DFT results

Mg4TaPt5 (P4/mmm)
functional: DFT-r2SCAN
bulk modulus: 152 GPa

LiP<sub>7</sub> (I4<sub>1</sub>/acd, #142)
functional: DFT-r2SCAN
bulk modulus: 22 GPa